Computed values

SnCs2Cl2I2 [I4/mmm] by LDA → bulk modulus B 20 GPa
TaNbW2C2 [Pm] by PBEsol → bulk modulus B 291 GPa